DFT results

Calculations on an In atom (bonded to 5 O; 3.29 Å from the defect) at interstitial H (charge +1; as a hydroxyl; nearest metals Ga at 2.3 Å, Zn at 2.4 Å, Ga at 2.5 Å, Ga at 2.9 Å and In at 3.3 Å) in amorphous 2:1:2 indium-gallium-zinc oxide with r2SCAN (remark: not checked against measurements; a learned potential made the glass; includes a lasting rearrangement of the glass; without the cell's charged background, about 0.2 eV higher per unit of positive charge; with the core hole its sign may differ) yield a ΔE_B(In 1s, initial state) with respect to the pristine-film In average of -0.21 eV and an initial-state In 1s core-level binding energy shift relative to the same atom in the defect-free structure of 0.00 eV. With r2SCAN, we obtain for an In atom (bonded to 5 O; 3.51 Å from the defect) at interstitial H (charge -1; as H on metal; nearest metals Ga at 1.6 Å, Ga at 2.1 Å, Zn at 3.3 Å, In at 3.3 Å and Ga at 3.3 Å) in amorphous InGaZnO4 (a-InGaZnO4) (remark: not checked against measurements; a learned potential made the glass; usually not the lowest form at this charge; without the cell's charged background, about 0.2 eV higher per unit of positive charge; with the core hole its sign may differ) a ΔE_B(In 1s, initial state) with respect to the pristine-film In average of 0.12 eV and an initial-state In 1s core-level binding energy shift relative to the same atom in the defect-free structure of 0.06 eV. With r2SCAN, we obtain for an In atom (with a share of the trapped electrons; neighbours O at 2.12, 2.23, 2.25, 2.25 and 2.29 Å; nearest metal Zn at 3.07 Å; 2.61 Å from the defect) at interstitial H (charge -1; as a hydroxyl; nearest metals In at 2.5 Å, In at 2.6 Å, In at 2.6 Å, In at 2.7 Å and Zn at 3.4 Å) in amorphous In-Ga-Zn oxide (In:Ga:Zn = 5:1:3) (remark: not checked against measurements; a learned potential made the glass; it may ionize in a larger cell; metals trap two of the electrons, and in HSE06 such forms are almost never as stable as charge +1; includes a lasting rearrangement of the glass; without the cell's charged background, about 0.2 eV higher per unit of positive charge; with the core hole its sign may differ) a ΔE_B(In 1s, initial state) with respect to the pristine-film In average of 0.14 eV and an initial-state In 1s core-level binding energy shift relative to the same atom in the defect-free structure of 0.74 eV. With r2SCAN, we obtain for an In atom (bonded to 6 O; 2.99 Å from the defect) at an O vacancy holding two H (charge 0; as two H on metals; the missing O was bonded to 3 In; nearest metals In at 1.7 Å, In at 2.3 Å, In at 2.3 Å, In at 3.1 Å and In at 3.6 Å) in amorphous 10:1:1 indium-gallium-zinc oxide (remark: not checked against measurements; a learned potential made the glass; with the core hole its sign may differ) a ΔE_B(In 1s, initial state) with respect to the pristine-film In average of 0.25 eV and an initial-state In 1s core-level binding energy shift relative to the same atom in the defect-free structure of 0.14 eV. Calculations on an In atom (bonded to 5 O; 2.37 Å from the defect) at interstitial H (charge +1; as a hydroxyl; nearest metals In at 2.4 Å, In at 2.6 Å, In at 2.8 Å, In at 2.9 Å and In at 3.4 Å) in amorphous 3:1:2 indium-gallium-zinc oxide with r2SCAN (remark: not checked against measurements; a learned potential made the glass; without the cell's charged background, about 0.2 eV higher per unit of positive charge; with the core hole its sign may differ) yield a ΔE_B(In 1s, initial state) with respect to the pristine-film In average of -0.06 eV and an initial-state In 1s core-level binding energy shift relative to the same atom in the defect-free structure of 0.09 eV. Calculations on an In atom (bonded to 5 O; 3.87 Å from the defect) at interstitial H (charge -1; as a hydroxyl; nearest metals In at 2.7 Å, In at 2.7 Å, In at 2.7 Å, In at 2.8 Å and In at 2.9 Å) in amorphous In-Ga mixed oxide with a molar In-to-Ga ratio of 3:1 with r2SCAN (remark: not checked against measurements; a learned potential made the glass; it may ionize in a larger cell; metals trap two of the electrons, and in HSE06 such forms are almost never as stable as charge +1; without the cell's charged background, about 0.2 eV higher per unit of positive charge; with the core hole its sign may differ) yield a ΔE_B(In 1s, initial state) with respect to the pristine-film In average of 0.28 eV and an initial-state In 1s core-level binding energy shift relative to the same atom in the defect-free structure of 0.07 eV. With r2SCAN, we obtain for an In atom (bonded to 6 O; 3.95 Å from the defect) at an O vacancy holding one H (charge +1; as H on metal; the missing O was bonded to 3 In; nearest metals In at 2.1 Å, In at 2.3 Å, In at 3.1 Å, In at 3.7 Å and In at 3.9 Å) in amorphous In2O3 (remark: not checked against measurements; a learned potential made the glass; includes a lasting rearrangement of the glass; without the cell's charged background, about 0.2 eV higher per unit of positive charge; with the core hole its sign may differ) a ΔE_B(In 1s, initial state) with respect to the pristine-film In average of 0.04 eV and an initial-state In 1s core-level binding energy shift relative to the same atom in the defect-free structure of -0.04 eV. Calculations on an In atom (bonded to 5 O; 3.61 Å from the defect) at an O vacancy holding one H (charge +1; as H on metal; the missing O was bonded to 2 In, 1 Ga and 1 Zn; nearest metals Ga at 1.9 Å, In at 2.4 Å, In at 2.5 Å, Zn at 2.6 Å and In at 3.4 Å) in amorphous 3:1:1 indium-gallium-zinc oxide with r2SCAN (remark: not checked against measurements; a learned potential made the glass; without the cell's charged background, about 0.2 eV higher per unit of positive charge; with the core hole its sign may differ) yield a ΔE_B(In 1s, initial state) with respect to the pristine-film In average of 0.17 eV and an initial-state In 1s core-level binding energy shift relative to the same atom in the defect-free structure of -0.02 eV. With r2SCAN, we obtain for an In atom (neighbours O at 2.08, 2.18, 2.20, 2.31 and 2.34 Å; H at 1.81 Å; nearest metal Ga at 3.10 Å; 1.81 Å from the defect) at an O vacancy holding one H (charge +1; as H on metal; the missing O was bonded to 3 In; nearest metals In at 2.0 Å, In at 2.2 Å, In at 2.5 Å, Ga at 3.4 Å and In at 3.4 Å) in amorphous In-Ga mixed oxide with a molar In-to-Ga ratio of 1:1 (remark: not checked against measurements; a learned potential made the glass; without the cell's charged background, about 0.2 eV higher per unit of positive charge; with the core hole its sign may differ) a ΔE_B(In 1s, initial state) with respect to the pristine-film In average of 0.50 eV and an initial-state In 1s core-level binding energy shift relative to the same atom in the defect-free structure of 0.39 eV. With r2SCAN, we obtain for an In atom (bonded to 5 O and 1 H; to 6 O without the defect; 1.81 Å from the defect) at interstitial H (charge -1; as H on metal; nearest metals Zn at 1.7 Å, In at 1.8 Å, Ga at 2.8 Å, In at 3.2 Å and Zn at 3.2 Å) in amorphous 1:3:2 indium-gallium-zinc oxide (remark: not checked against measurements; a learned potential made the glass; the structure isn't a minimum in HSE06; usually not the lowest form at this charge; without the cell's charged background, about 0.2 eV higher per unit of positive charge; with the core hole its sign may differ) a ΔE_B(In 1s, initial state) with respect to the pristine-film In average of -0.03 eV and an initial-state In 1s core-level binding energy shift relative to the same atom in the defect-free structure of 0.57 eV. Calculations on an In atom (bonded to 5 O and 1 H; to 5 O without the defect; 2.08 Å from the defect) at interstitial H (charge -1; as H on metal; nearest metals Ga at 1.8 Å, In at 2.1 Å, Zn at 2.6 Å, Zn at 2.7 Å and In at 3.0 Å) in amorphous 2:1:1 indium-gallium-zinc oxide with r2SCAN (remark: not checked against measurements; a learned potential made the glass; usually not the lowest form at this charge; without the cell's charged background, about 0.2 eV higher per unit of positive charge; with the core hole its sign may differ) yield a ΔE_B(In 1s, initial state) with respect to the pristine-film In average of -0.12 eV and an initial-state In 1s core-level binding energy shift relative to the same atom in the defect-free structure of -0.22 eV. With r2SCAN, we obtain for an In atom (bonded to 6 O; 2.44 Å from the defect) at interstitial H (charge -1; as a hydroxyl; nearest metals In at 2.4 Å, In at 2.5 Å, Ga at 2.9 Å, Ga at 2.9 Å and In at 3.1 Å) in amorphous 4:2:3 indium-gallium-zinc oxide (remark: not checked against measurements; a learned potential made the glass; it may ionize in a larger cell; metals trap two of the electrons, and in HSE06 such forms are almost never as stable as charge +1; includes a lasting rearrangement of the glass; without the cell's charged background, about 0.2 eV higher per unit of positive charge; with the core hole its sign may differ) a ΔE_B(In 1s, initial state) with respect to the pristine-film In average of -0.21 eV and an initial-state In 1s core-level binding energy shift relative to the same atom in the defect-free structure of -0.43 eV. With r2SCAN, we obtain for an In atom (bonded to 6 O; 3.47 Å from the defect) at an O vacancy (charge +2; the missing O was bonded to 2 In and 1 Zn; nearest metals Zn at 2.1 Å, In at 2.4 Å, In at 2.4 Å, Zn at 3.0 Å and In at 3.3 Å) in amorphous In-Ga-Zn oxide (In:Ga:Zn = 5:1:6) (remark: not checked against measurements; a learned potential made the glass; includes a lasting rearrangement of the glass; without the cell's charged background, about 0.2 eV higher per unit of positive charge; with the core hole its sign may differ) a ΔE_B(In 1s, initial state) with respect to the pristine-film In average of 0.04 eV and an initial-state In 1s core-level binding energy shift relative to the same atom in the defect-free structure of 0.17 eV. Calculations on an In atom (bonded to 5 O; 3.58 Å from the defect) at an O vacancy holding two H (charge 0; as two H on metals; the missing O was bonded to 2 In, 1 Ga and 1 Zn; nearest metals Zn at 1.9 Å, Ga at 2.1 Å, In at 2.5 Å, In at 3.1 Å and In at 3.6 Å) in amorphous 3:2:1 indium-gallium-zinc oxide with r2SCAN (remark: not checked against measurements; a learned potential made the glass; with the core hole its sign may differ) yield a ΔE_B(In 1s, initial state) with respect to the pristine-film In average of 0.08 eV and an initial-state In 1s core-level binding energy shift relative to the same atom in the defect-free structure of -0.03 eV. With r2SCAN, we obtain for an In atom (with a share of the trapped electrons; neighbours O at 2.14, 2.23, 2.23, 2.26 and 2.48 Å; nearest metal Zn at 3.07 Å; 3.73 Å from the defect) at interstitial H (charge -1; as a hydroxyl; nearest metals Zn at 2.6 Å, In at 2.7 Å, In at 2.8 Å, Zn at 2.9 Å and In at 3.1 Å) in amorphous In-Zn mixed oxide with a molar In-to-Zn ratio of 2:1 (remark: not checked against measurements; a learned potential made the glass; it may ionize in a larger cell; metals trap two of the electrons, and in HSE06 such forms are almost never as stable as charge +1; without the cell's charged background, about 0.2 eV higher per unit of positive charge; with the core hole its sign may differ) a ΔE_B(In 1s, initial state) with respect to the pristine-film In average of 0.31 eV and an initial-state In 1s core-level binding energy shift relative to the same atom in the defect-free structure of 0.15 eV. Calculations on an In atom (bonded to 6 O; to 5 O without the defect; 2.53 Å from the defect) at interstitial H (charge -1; as a hydroxyl; nearest metals Zn at 2.3 Å, Zn at 2.4 Å, In at 2.5 Å, Ga at 2.6 Å and Ga at 2.8 Å) in amorphous In-Ga-Zn oxide (In:Ga:Zn = 1:1:2) with r2SCAN (remark: not checked against measurements; a learned potential made the glass; it may ionize in a larger cell; metals trap two of the electrons, and in HSE06 such forms are almost never as stable as charge +1; without the cell's charged background, about 0.2 eV higher per unit of positive charge; with the core hole its sign may differ) yield a ΔE_B(In 1s, initial state) with respect to the pristine-film In average of -0.20 eV and an initial-state In 1s core-level binding energy shift relative to the same atom in the defect-free structure of -0.29 eV.